Calculations on an ordered monolayer of the amine C4H11N (R-NH2 → RNH2*, R = butyl) on pristine TiN(100) (coverage 3.2 molecules nm⁻², 2 per surface cell) with BEEF-vdW on rev-vdW-DF2 geometries (remark: not checked against measurements) yield a monolayer formation energy per molecule from the uncoated substrate and the vapor (negative values favorable) of -0.84 eV and a φ (uncoated substrate) of 3.15 eV.
Calculations on an ordered monolayer of the carboxylic acid C9H18O2 (R-COOH → RCOO* + ½ H2, R = octyl) on bare Ti(0001) (5.39 molecules per nm², 2 per cell) with rev-vdW-DF2 (remark: not checked against measurements; r2SCAN+rVV10's magnetism here may be an artefact; a carboxylate has bent over, and binds through its carbon too; without spin, though the layer may be magnetic) yield a monolayer formation energy per molecule from the uncoated substrate and the vapor (negative values favorable) of -5.12 eV and a reaction energy per unit area relative to the uncoated surface and gas-phase molecules (negative = favorable) of -27.6 eV/nm².
Calculations on an ordered monolayer of the thiol C4H10S (R-SH → RS* + H*, R = butyl, H* on a surface anion) on pristine RuO2(110) (coverage 2.55 molecules nm⁻², 1 per surface cell) with r2SCAN+rVV10 on rev-vdW-DF2 geometries (remark: not checked against measurements; r2SCAN+rVV10's magnetism here may be an artefact; without spin, though the layer may be magnetic) yield a monolayer formation energy per molecule from the uncoated substrate and the vapor (negative values favorable) of -2.82 eV.
Calculations on an ordered monolayer of the thiol C12H10S (R-SH → RS* + ½ H2, R = biphenyl-4-yl) on (111) face of bare rhodium (coverage 3.22 molecules nm⁻², 1 per surface cell) with rev-vdW-DF2 (remark: not checked against measurements) yield a monolayer formation energy per molecule from the uncoated substrate and the vapor (negative values favorable) of -2.61 eV, a reaction energy per unit area relative to the uncoated surface and gas-phase molecules (negative = favorable) of -8.4 eV/nm² and a φ (uncoated substrate) of 5.46 eV.
With optB88-vdW on rev-vdW-DF2 geometries, we obtain for an ordered monolayer of the alcohol C10H5F17O (R-OH → RO* + H*, R = 1H,1H,2H,2H-perfluorodecyl, H* on a surface anion) on bare monoclinic ZrO2(-111) (3.38 molecules per nm², 3 per cell) (remark: not checked against measurements; protons moved, so the layer isn't quite the equation's product) a monolayer formation energy per molecule from the uncoated substrate and the vapor (negative values favorable) of -2.48 eV.
With BEEF-vdW on rev-vdW-DF2 geometries, we obtain for an ordered monolayer of the phosphonic acid C7H9O3P (R-PO(OH)2 → RPO3H* + H*, R = benzyl, H* on a surface anion) on pristine (110) surface of rutile SnO2 (coverage 2.33 molecules nm⁻², 1 per surface cell) (remark: not checked against measurements; sensitive to the slab's thickness; protons moved, so the layer isn't quite the equation's product) a monolayer formation energy per molecule from the uncoated substrate and the vapor (negative values favorable) of -3.40 eV.
Calculations on an ordered monolayer of the thiol C18H38S (R-SH → RS* + ½ H2, R = octadecyl) on (0001) face of bare rhenium (coverage 5.08 molecules nm⁻², 1 per surface cell) with r2SCAN+rVV10 on rev-vdW-DF2 geometries (remark: not checked against measurements) yield a monolayer formation energy per molecule from the uncoated substrate and the vapor (negative values favorable) of -3.40 eV and a φ (uncoated substrate) of 5.16 eV.
Calculations on an ordered monolayer of the carboxylic acid C13H26O2 (R-COOH → RCOO* + ½ H2, R = dodecyl) on adsorbate-free θ-phase TaN(0001) with Ta as the top layer (coverage 4.48 molecules nm⁻², 1 per surface cell) with rev-vdW-DF2 (remark: not checked against measurements; the uncoated surface has a lower, rebuilt form; a carboxylate has bent over, and binds through its carbon too) yield a monolayer formation energy per molecule from the uncoated substrate and the vapor (negative values favorable) of -4.06 eV and a reaction energy per unit area relative to the uncoated surface and gas-phase molecules (negative = favorable) of -18.2 eV/nm².
Calculations on an ordered monolayer of the carboxylic acid C7H5F9O2 (R-COOH → RCOO* + H*, R = 1H,1H,2H,2H-perfluorohexyl, H* on a surface anion) on unmodified HfO2(001) in the monoclinic phase (coverage 1.9 molecules nm⁻², 1 per surface cell) with rev-vdW-DF2 (remark: not checked against measurements; the surface may rebuild to a lower form; includes a rearrangement of the surface) yield a monolayer formation energy per molecule from the uncoated substrate and the vapor (negative values favorable) of -3.30 eV and a reaction energy per unit area relative to the uncoated surface and gas-phase molecules (negative = favorable) of -6.3 eV/nm².
Calculations on an ordered monolayer of the carboxylic acid C12H22O2 (R-COOH → RCOO* + ½ H2, R = undec-10-enyl) on (0001) face of bare ruthenium (coverage 5.29 molecules nm⁻², 1 per surface cell) with optB88-vdW on rev-vdW-DF2 geometries (remark: not checked against measurements) yield a monolayer formation energy per molecule from the uncoated substrate and the vapor (negative values favorable) of -2.51 eV.
With r2SCAN+rVV10 on rev-vdW-DF2 geometries, we obtain for an ordered monolayer of the phosphonic acid C10H6F17O3P (R-PO(OH)2 → RPO3* + H2, R = 1H,1H,2H,2H-perfluorodecyl) on (0001) face of bare cobalt (coverage 3.81 molecules nm⁻², 2 per surface cell) (remark: not checked against measurements) a monolayer formation energy per molecule from the uncoated substrate and the vapor (negative values favorable) of -2.43 eV and a φ (uncoated substrate) of 5.12 eV.
With rev-vdW-DF2, we obtain for an ordered monolayer of the phosphonic acid C10H6F17O3P (R-PO(OH)2 → RPO3H* + H*, R = 1H,1H,2H,2H-perfluorodecyl, H* on a surface anion) on bare AlN(10-10) (2.16 molecules per nm², 1 per cell) (remark: not checked against measurements; protons moved, so the layer isn't quite the equation's product) a monolayer formation energy per molecule from the uncoated substrate and the vapor (negative values favorable) of -7.17 eV and a reaction energy per unit area relative to the uncoated surface and gas-phase molecules (negative = favorable) of -15.5 eV/nm².